Crystal	System	Functional	Remark	Energy difference ΔE with respect to N at the surface adsorption site [eV]
N at a subsurface interstitial site of Al-terminated Al3Ti(110)	least strongly bound atom of the N adlayer (5.7 nm⁻², 4 per cell), lowest-energy site at a depth of up to 2.15 Å, other adatoms remaining on the surface	RPBE on rescaled rev-vdW-DF2 geometries	the same calculation in rev-vdW-DF2 missed its lab check on pure metals	0.15
N at a subsurface interstitial site of Mo(100)	least strongly bound atom of the N adlayer (5.0 nm⁻², 4 per cell), lowest-energy site at a depth of up to 2.15 Å, other adatoms remaining on the surface	r2SCAN+rVV10 on rescaled rev-vdW-DF2 geometries	the same calculation in rev-vdW-DF2 missed its lab check on pure metals	2.49